formula	symmetry	functional	ΘD (elastic) [K]
AlPtRuMn	F-43m	r²SCAN	420.5
RbNaMg2P2	P4mm	GGA-PBEsol	288.5
PtNb5	Cmmm	GGA-PBEsol	342.8
ZrLi2Na2O4	C2/m	GGA-PBEsol	525.4
Nb2PbO6	C2/m	r²SCAN	367.2
IrCuSiS4	Imma	GGA-PBEsol	430.6
ZnMg4S4Te	Imm2	GGA-PBEsol	282.4
ZrHfO	P3m1	GGA-PBEsol	415.3
Cu2MgSiS4	I-42m	GGA-PBEsol	371.6
AlInSc2N4	R3m	GGA-PBEsol	737.9
YZn2Ge	P4/mmm	DFT-LDA	380.9
NbBiBa2O6	C2/m	GGA-PBEsol	330.6
CdAg2GeS3Se	Cm	GGA-PBEsol	212.9
TiZn2Si	P4/mmm	SOGGA	512.6
KRbCs2I4	Cmmm	DFT-LDA	125.4
RbK2I3	P-3m1	vdW-DF	128.9